DFT results

According to SevenNet-l3i5+D3(BJ) (machine-learned potential), Bi2Sb2Se3Te3 (Cm, No. 8) has a volume of 29.7 Å³/atom. According to PET-MAD-S 1.6 (machine-learned potential), ScGa2Al3N6 (Cm, No. 8) has a bulk modulus of 187 GPa. According to PBE, the neutral oxygen vacancy (site 1 of 4) in ordered Ge0.5Si0.5O2 (Pc, No. 7) (24-atom supercell) has a calculated widest gap near the Fermi level of 3.931 eV and a calculated gap between filled and empty levels of 3.931 eV. According to MACE-MPA-0+D3(BJ) (machine-learned potential), BiSb3Se2Te4 (Cm, No. 8) has a bulk modulus of 34 GPa. At the HSE06@PBE level, the (010) surface of In2Al2PAs3 (Cm) (4.1 Å film) shows an ionization potential of 5.85 eV. According to PBEsol, nitrogen-site carbon (site 1 of 6) in YAl3In2N6 (P3m1, No. 156) (1-in-24 replacement) has a substitution energy of 4.11 eV. According to revPBE, YScB4 (Immm, No. 71) (remark: doubtful: it includes the strain energy of another functional's geometry) has a formation energy of -0.65 eV/atom. According to PBE+D3(BJ), selenium-site chlorine (site 1 of 2) in WSeS (P-6m2, No. 187) (25% Cl doping) has a lattice constant a of 3.191 Å, a lattice constant c of 25.12 Å, a mean distance from the doped site to its 3 nearest neighbours of 2.581 Å and a change in volume per atom of -0.586 %.